{"formula": "ScZrZn₂", "sg": "P4/mmm", "xc": "r²SCAN", "magnetisation [T]": 0.071, "spin polarisation at Fermi level [%]": -39}
{"formula": "Zr2NiGa3", "sg": "Cm", "xc": "r²SCAN", "field gradient Vzz (Ni) [×10²¹ V/m²]": -1.83, "field gradient's asymmetry (Ni)": 0.38, "quadrupole coupling size (Ni) [MHz]": 7.15, "highest NQR line (Ni) [MHz]": 3.66}
{"formula": "NiRhF₄", "sg": "P1̄", "xc": "HSE06", "sizes of the largest moments within atomic spheres (Ni) [μB]": 1.73, "sizes of the largest moments within atomic spheres (Rh) [μB]": 0.12}
{"formula": "Ba3Ca", "sg": "Immm", "xc": "r²SCAN", "field gradient Vzz (Ca) [×10²¹ V/m²]": 0.46, "field gradient's asymmetry (Ca)": 0.90, "quadrupole coupling size (Ca) [MHz]": 0.452, "highest NQR line (Ca) [MHz]": 0.088}